ωB97M-V without VV10//ωB97X-D3(BJ) gives gaseous WClBr2 (name: dibromochlorotungsten) a permanent dipole moment of 0.13 D. HSE06 hybrid DFT gives H<sub>i</sub> in β-Si<sub>3</sub>N<sub>4</sub> [P6<sub>3</sub>/m] (net spin 0 μB at charge +1 and 1 μB at charge 0, in a metastable form at charge 0) (remark: one charge is never the lowest (negative U); such energies were too low in their lab check) an optical ionization energy (vertical) for electron detrapping from charge 0 of 2.31 eV and a vertical optical emission energy, defect to valence band, charge 0 before capture of 3.46 eV.